Task: estimate the TASK result for an O dangling bond (backed by one Ge) near the interface of GeO2 on Ge(001) (model 2) (4.3 Å into the amorphous GeO2 from interface 2) (remark: one site in one model; shallow levels aren't counted).
Answer: q for all EF within the Ge band gap -1 e

Task: estimate the HISS result for a threefold-coordinated Ge atom with one dangling bond and three Ge neighbours, near the interface between Al2O3 and Ge(001) (d = 0.3 Å into Ge, interface 1: upper Ge(001)/Al2O3) (remark: one site in one model; shallow levels aren't counted; includes a wider rearrangement of the stack).
Answer: q for all EF within the Ge band gap 1 e